{"compound": "β-FeSi2", "method": "r2SCAN", "ΔE_f [eV atom⁻¹]": -0.28, "observed": "formation enthalpy = -81.6 kJ/mol (298 K)"}
{"compound": "Ba2BrP7", "space_group": "P2_1/m", "method": "r2SCAN", "ΔE_f [eV atom⁻¹]": -0.94}